Calculated properties

Formula  Case  Functional  Remark  Standard-state Gibbs free energy change (25 °C) [kJ/mol]
aqueous conversion of [La(C2H4NO2)(H2O)8]²⁺ (tricapped trigonal prismatic, singlet, ligand bound by 1 carboxyl O) to [La(C2H4NO2)(H2O)7]²⁺ (dodecahedral, singlet, ligand bound by 1 carboxyl O)  balanced by liquid water; ligand, in any protonation state: glycinate  LC-ωPBE-D3(BJ)/SMD//B3LYP-D4 with no outer waters  not checked against measurements  -13.5